Computed values

We ran rev-vdW-DF2//r2SCAN+rVV10 on the reaction Si4H10(g) → Si2H5* + Si2H5* (dissociative adsorption; Si2H5 goes to the Si rest atom and Si2H5 to the Si adatom) at an adatom and the nearest rest atom (bare Si and bare Si) on clean Si(111)-2×2 with adatoms (1.54 nm² cell) (remark: not checked against measurements) and found that its adsorption energy before reaction (negative if bound) is -0.56 eV and its reaction energy (from the separated reactants to the product) is -2.23 eV.

We ran HSE06-D3(BJ)//r2SCAN+rVV10 with a ωB97M-V cluster correction on the reaction CH3(g) + H* → CH4(g) (abstraction by a radical) at a surface Ge atom on H-terminated Ge(001)-(2×1) (lateral cell area of 2.56 nm²) (remark: not checked against measurements) and found that its adsorption energy before reaction (negative if bound) is -0.17 eV, its reaction energy (from the separated reactants to the separated products) is -1.62 eV, its reaction energy (from the separated reactants to the adsorbed products, before desorption) is -1.77 eV and its desorption energy of the gaseous product is 0.15 eV.

When the ligand transfer F* + TiCl4 → Cl* + TiFCl3, which hands Cl to a top Sc atom (originally bonded to 5 F; already with 2 Cl in place of as many F) on 5-coordinated surface site of ScF3 (100) (A = 1.62 nm² per surface cell) is calculated with RPBE//r2SCAN+rVV10 (remark: not checked against measurements), the adsorption energy before reaction (negative if bound) is 0.07 eV.

We ran rev-vdW-DF2//r2SCAN+rVV10 on the reaction Si2Cl6 → SiCl3* + SiCl3* (dissociative adsorption; SiCl3 = trichlorosilyl) on pristine wurtzite ZnO(10-10) (lateral cell area of 1.34 nm²) (remark: not checked against measurements) and found that its adsorption energy before reaction (negative if bound) is -1.89 eV and its reaction energy (from the separated reactants to the product) is -2.56 eV.

When the reaction O-Ge(OEt)3* + NH3 → O-Ge(NH2)(OEt)2* + EtOH (co-reactant's ligand exchange; following O-H* + Ge(OEt)4 → O-Ge(OEt)3* + EtOH; the grafted Ge is bonded to one O of the surface) on hydroxylated α-cristobalite SiO2(101) (single silanols, 4.9 OH/nm²) (lateral cell size 1.63 nm²) is calculated with HSE06-D3(BJ)//r2SCAN+rVV10 (remark: not checked against measurements), the adsorption energy before reaction (negative if bound) is -0.74 eV, the reaction energy (from the separated reactants to the separated products) is 0.44 eV, the reaction energy (from the separated reactants to the separated products, at the best site found) is 0.20 eV, the reaction energy (from the separated reactants to the adsorbed products, before desorption) is -0.38 eV and the desorption energy of the gaseous product is 0.82 eV.

We ran rev-vdW-DF2//r2SCAN+rVV10 on the etch step (*N)2Si(OH)2 + H2O(g) → (*N)Si(OH)3 + *NH (H2O breaking the Si-N back bond; once the site has reacted with 1 H2O) on amorphous Si3N4 with 4.3 NH2 and 4.3 NH per nm² (at the Si that starts bonded to O at 1.65, O at 1.66, N at 1.74 and N at 1.74 Å, whose 1.74 Å bond breaks, 1.16 nm² cell) (remark: not checked against measurements; one patch of a glass that a learned potential made; one site of one small amorphous model; the surface is metastable, as it has a lower form) and found that its adsorption energy before reaction (negative if bound) is -0.70 eV and its reaction energy (from the separated reactants to the product, at the best site found) is -1.32 eV.

We ran rev-vdW-DF2//r2SCAN+rVV10 on the reaction O-H* + SiH3(NiPr2) → O-SiH3* + HNiPr2 (first ligand exchange) on OH- and H-covered GaAs(110), each outermost Ga bearing one OH and each outermost As one H (lateral cell area of 1.35 nm²) (remark: not checked against measurements) and found that its adsorption energy before reaction (negative if bound) is -0.59 eV, its reaction energy (from the separated reactants to the separated products) is -0.77 eV, its reaction energy (from the separated reactants to the adsorbed products, before desorption) is -1.16 eV and its desorption energy of the gaseous product is 0.39 eV.

We ran r2SCAN+rVV10 on the reaction GaEt3 → GaEt2* + Et* (dissociative adsorption) on bare α-Al2O3(0001) (lateral cell size 1.37 nm²) (remark: not checked against measurements) and found that its adsorption energy before reaction (negative if bound) is -2.21 eV, its reaction energy (from the separated reactants to the product) is -2.47 eV and its reaction energy (from the separated reactants to the product, at the best site found) is -2.65 eV.